Computed values

At the GGA-PBEsol level, HfTiNi2Si2 (100) (No. 31) (5.5 Å slab) shows an E_vac − EF of 4.5 eV.

According to r²SCAN, the (001) surface of Ti6CN2 (P42/mnm) (9.1 Å film) has an E_vac − EF of 3.0 eV.

At the r²SCAN level, Ru2Co2NiAl5 (010) (No. 38) (6.1 Å slab) shows an E_vac − EF of 4.8 eV.

According to GGA-PBEsol, manganese aluminum (110) (No. 221) (6.2 Å slab) has an E_vac − EF of 4.8 eV.

At the v2-sregTM level, hafnium digermanide (0001) (No. 180) (21.0 Å slab) shows an E_vac − EF of 3.8 eV.

According to BEEF-vdW, a (100)-oriented slab of CaSn4Se6 (with a thickness of about 9 Å, orientation given in the ordered crystal's own axes) has an E_vac − EF of 5.0 eV.

According to HSE, Ba2As (110) (No. 225) (8.2 Å slab) has an E_vac − EF of 2.4 eV.

At the r2SCAN+rVV10+SOC level, AuCu2 (001) (No. 141) (17.2 Å slab) shows an E_vac − EF of 4.9 eV.